First-principles data

amorphous SiO2 with 4.1 OH per 100 Å² of surface, reaction [C7H17NO2Si]H* + Ru(EtCp)2 → [C7H17NO2Si]Ru(EtCp)* + EtCpH (Ru(EtCp)2 = bis(ethylcyclopentadienyl)ruthenium) at a full inhibitor layer of (3-aminopropyl)triethoxysilane (bound by APTES + H* → SiC7H18NO2* + C2H6O; 1.4 per nm²), surface cell area 1.45 nm² by ωB97M-V//r2SCAN+rVV10 (remark: not checked against measurements; an unconfirmed saddle; one patch of a glass that a learned potential made; the slab has a lower form) → E_TS relative to the separated reactants 2.16 eV, barrier height measured from the adsorbed state 3.14 eV
elementary step SiBr2N(CH3)2* + * → SiBrN(CH3)2* + Br* on tetragonal MoSi2(112) with Si termination by RPBE//rev-vdW-DF2 → energy barrier for the surface reaction from the adsorbed initial state 0.07 eV
the gas-phase dissociation ReOCl → ReO + Cl by ωB97M-V//ωB97X-D3(BJ) (remark: not checked against measurements; a ground state's spin is unsure; lacks the spin-orbit correction) → D_0 4.62 eV
aqueous cleavage of the Si-O bond of Si(CH3)3-OSiH3 (a cluster model of a low-k organosilicate) by NH2OH (by its O), 3 additional explicit H₂O, etchant at 1 mol L⁻¹, associative reaction path by ωB97M-V/SMD//B3LYP-D4 (remark: this method missed its lab check; the change with temperature is unreliable) → free energy of activation ΔG_act (80 °C, max. rise from reactants or any prior minimum) 119.0 kJ mol⁻¹, decadic logarithm of the Eyring–Polanyi rate per bond in s⁻¹ at 80 °C with etchant at 1 mol dm⁻³ -4.7
wurtzite GaN containing 25 at.% iron relative to total cations, fully relaxed, single Ga36Fe12N48 SQS by HSE06 (remark: this method missed its lab check; an electronic state is unsure) → calculated band gap (counting any defect levels) 1.8 eV
WCl5 adsorbed at the a-Si3N4 surface with 4.3 nm⁻² NH2 and 4.3 nm⁻² NH, molecular adsorption, coverage 0.86 nm⁻² by HSE06-D3//r2SCAN+rVV10 (remark: not checked against measurements; one small patch, and a learned potential made the glass; the surface is metastable, as it has a lower form; a bond of the surface opens) → energy of adsorption, negative when adsorption is favorable -2.61 eV
SiH2CH3* dissociation into SiHCH3* and H* on the Si-terminated C49-TiSi2(021) surface (a < c < b) by RPBE//rev-vdW-DF2 → energy barrier for the surface reaction from the adsorbed initial state 0.46 eV
otherwise H-covered Si(110), band of the umbrella of SiH3 bonded to Si (one mode per cell) at the reacting site before the step Si2H5* → SiH* + SiH4(g) (at two bonded surface atoms (Si-Si2H5 and Si-H)), 1.3 nm² cell by rev-vdW-DF2 → harmonic normal-mode frequency 841 cm⁻¹
amorphous In3GaZn2O8 capped with amorphous HfO2, Hf atom (bonded to 5 O at 1.92 to 2.14 Å; 4.0 Å into the amorphous HfO2 from the interface) in a stack by PBEsol ΔSCF on HSE06 geometries (remark: atoms' shifts narrowly missed their lab check; one small model of the interface; the frozen core made Hf's shifts 21% too large in test molecules) → Hf 4f core-level shift with respect to the mean binding energy in the a-HfO2 interior -0.20 eV, initial-state contribution to the Hf 4f core-level shift relative to the mean line inside the amorphous HfO2 -0.32 eV, electronic relaxation contribution to the Hf 4f BE shift from the average over interior hafnium atoms of the amorphous HfO2 0.12 eV
amorphous InGaZnO4 quenched at 3 K/ps, O atom (bonded to 1 In, 1 Ga and 1 Zn; 3.83 Å from the defect) at an O vacancy holding one H (charge -1; as H on metal; the missing O was bonded to 1 In, 1 Ga and 2 Zn; nearest metals Ga at 1.2 Å, Ga at 1.7 Å, Ga at 2.8 Å, Zn at 3.0 Å and In at 3.3 Å) by r²SCAN (remark: such values missed their lab check; a learned potential made the glass; it may ionize in a larger cell; metals trap two of the electrons, and in HSE06 such forms are almost never as stable as charge +1) → C_Q(¹⁷O) 4.99 MHz, η_Q 0.52
zinc-blende Si0.5Ge0.5 (No. 216), substitutional Ta on the Si site, alloy with ordered site occupancy, spin-only moment 0 μ_B at charge state +1, 1 μ_B at charge state 0, higher-energy metastable configuration at charge state +1 by r²SCAN (remark: one charge would lose its carrier to a band) → mass-weighted lattice relaxation ΔQ between the +1 and 0 charge states 0.82 amu^½ Å, largest atomic displacement between the +1 and 0 charge states 0.02 Å
Al–N bond cleavage in Al(OH)2(H2O)-NHAl(OH)2(H2O) (a cluster model of AlN) by HF together with H3O⁺ in aqueous solution, explicit solvation by 3 extra waters, 1 molar etchant in preassociated form, bond from metal to entering group formed first by r2SCAN-D4/SMD//B3LYP-D4 (remark: this method missed its lab check; the metal has fewer neighbors than in many solids, so may react far more easily than its film; the metal may hold too few waters; ωB97M-V's barriers on metals are below measured ones; forms with a further bridge, which can be much lower, were left out) → free energy of activation ΔG_act (25 °C, max. rise from reactants or any prior minimum) 72.0 kJ mol⁻¹, log₁₀(k_TST/s⁻¹) per bond (25 °C, [preassociated etchant] = 1 M) 0.2
clean (110) facet of Mo, reaction [C5H4N]* + Mo(NtBu)2(NMe2)2 → NMe2* + [C5H4N]Mo(NtBu)2(NMe2)* (Mo(NtBu)2(NMe2)2 = bis(tert-butylimido)bis(dimethylamido)molybdenum) at a full inhibitor layer of pyridine (bound by pyridine → C5H4N* + ½ H2; 4.6 per nm²), surface cell area 1.54 nm² by rev-vdW-DF2//r2SCAN+rVV10 (remark: not checked against measurements; from a constrained structure, not a true saddle) → E_TS relative to the separated reactants 4.63 eV, barrier height measured from the adsorbed state 5.28 eV
CO adsorbed on Ge(100)-(2×1), with one OH and one H on each dimer, and every OH on the same side of the row, coverage 0.78 per nm², intact by r2SCAN+rVV10 (remark: at best metastable, as a reacted form is lower in r2SCAN+rVV10) → net Bader charge of the adsorbate 0.01 e, vacuum-level change caused by the adsorbate -0.05 eV
argon–cadmium neutral-atom pair in isolation, in the lowest electronic state located by scalar-relativistic r2SCAN → energy gap between the two lowest electronic configurations found at 0.4 Å 0.98 eV, energy gap between the two lowest electronic configurations found at 0.5 Å 0.03 eV, energy gap between the two lowest electronic configurations found at 0.6 Å 0.43 eV
alpha-Al2O3 (No. 167), substitutional Se on the O site by r²SCAN (remark: this charge state isn't settled) → Bader charge on Se for defect charge state q = +6 1.90 e, Bader charge on Se for defect charge state q = +5 1.48 e, Bader charge on Se for defect charge state q = +4 0.89 e, Bader charge on Se for defect charge state q = +1 -1.03 e, Bader charge on Se for defect charge state q = 0 -1.60 e
H-covered 4H-SiC(000-1) with bilayer steps, apart from the reacting sites, reaction NH2* → NH* + H* (decomposition of an adsorbed fragment; the group's H moves to a surface Si atom that is two bonds from its site) at two neighbouring atoms of a step's edge (Si-NH2 and bare Si), 2.62 nm² supercell by HSE06-D3(BJ)//r2SCAN+rVV10 (remark: not checked against measurements) → ΔE_rxn 0.98 eV
Ag(111) at a terrace loading of 0.9 Cl/nm², etch step *AgCl + *Cl → AgCl2(g) (the Ag is an adatom, and takes Cl from the terrace), 1.15 nm² supercell by r2SCAN+rVV10 (remark: the saddle may be that of another motion) → Ag-Cl separation at the saddle point (bond formed in the reaction) 3.44 Å, length of the shortest of 3 scissile Ag-Cl bonds in the transition-state geometry 2.62 Å, Ag–Cl separation at the saddle point (longest of 3 bonds broken in the reaction) 2.68 Å, lower bound on the barrier's imaginary frequency along the reaction coordinate at the transition state 30 cm⁻¹
electron-induced dipolar dissociation of gaseous InBrI into I⁻ and InBr⁺ by ωB97M-V//ωB97X-D3(BJ) (remark: not checked against measurements) → thermochemical onset at 0 K 7.12 eV
the gas-phase oxygen transfer RhCl(CO) + N2O → RhOCl(CO) + N2 by transition-state theory with Eckart tunneling on PW6B95-D3(BJ)//ωB97X-D3(BJ) (remark: the same calculation in ωB97M-V missed its lab check on rates) → log10 k at 100 °C (high-pressure limit, k in cm³ molecule⁻¹ s⁻¹) -25.1, log10 k at 200 °C (high-pressure limit, k in cm³ molecule⁻¹ s⁻¹) -22.4, log10 k at 300 °C (high-pressure limit, k in cm³ molecule⁻¹ s⁻¹) -20.6, log10 k at 400 °C (high-pressure limit, k in cm³ molecule⁻¹ s⁻¹) -19.4
gas-phase dissociation BMe2Br⁺ → BMeBr⁺ + CH3 by ωB97M-V//ωB97X-D3(BJ) (remark: not checked against measurements) → D(0 K) 1.01 eV
the gas-phase oxidative addition Mo(CO)5 + HCl → MoHCl(CO)5 by transition-state theory with Eckart tunneling on PBE0-D3(BJ)//ωB97X-D3(BJ) (remark: the same calculation in ωB97M-V missed its lab check on rates; part of the path wasn't followed, so the barrier may be higher; overstated, as the saddle lies below the reactants; may be far slower at low pressure) → log10 k at 100 °C (high-pressure limit, k in cm³ molecule⁻¹ s⁻¹) -12.3, log10 k at 200 °C (high-pressure limit, k in cm³ molecule⁻¹ s⁻¹) -12.3, log10 k at 300 °C (high-pressure limit, k in cm³ molecule⁻¹ s⁻¹) -12.4, log10 k at 400 °C (high-pressure limit, k in cm³ molecule⁻¹ s⁻¹) -12.3
c-In2O3, F at an interstitial site, charge 0, spin 1/2, about C1 symmetry, nucleus: In with 6 O at 2.12 to 2.27 Å, 2.27 Å from the atom with the most spin by PBEsol on HSE06 geometries (remark: the isotropic part lacks core polarization) → ¹¹⁵In isotropic hyperfine constant -72.8 MHz, ¹¹⁵In dipolar hyperfine coupling T (A∥ = A_iso + 2T) -1.78 MHz
monoclinic HfO2 (P21/c), P on O's site, on the O site with 4 Hf neighbours at a mean 2.20 Å, net spin 0 μB at charge +3 and 1 μB at charge +2, in a metastable form at charge +2 by r2SCAN + one-dimensional multiphonon theory with HSE06 coupling (remark: it has rearranged away from the named sites; one charge is never the lowest (negative U); from an extrapolated curve; near or past the s-wave limit, so it only shows fast capture; such values missed their lab check badly, and real capture can be far faster) → σ_n(T = 300 K) for direct multiphonon capture of an electron at a defect of charge +3 3.9e-13 cm²